First-principles data

Crystal & System & Functional & Remark & Spin-up minus spin-down electron count in the atom's Voronoi cell [electrons] \\
\hline
silicon-I & substitutional Ge impurity adjacent to H in an interstitial position, charge 0, spin 1/2, about C3v symmetry, nucleus: Si with 1 H at 1.58 Å and 3 Si at 2.32 Å, 3.29 Å from the atom with the most spin & PBEsol on HSE06 geometries & this charge is never the stable one; probably depends on the cell's size & 0.098 \\